{"compound": "LaAlF6", "space_group": "Fm-3m, cubic", "method": "PET-MAD-S 1.6 (machine-learned potential)", "volume [Å3/atom]": 18}
{"compound": "MgAg2SiSe4", "space_group": "I-4, tetragonal", "method": "HISS", "volume [Å3/atom]": 25}
{"compound": "strontium hafnate (SrHfO3)", "space_group": "R-3, rhombohedral", "system": "biaxially strained by +2% in the (0001) plane", "method": "DFT-PBEsol", "volume [Å3/atom]": 15}
{"compound": "Sr2Cu2Al", "space_group": "Immm", "method": "DFT (r2SCAN)", "volume [Å3/atom]": 25}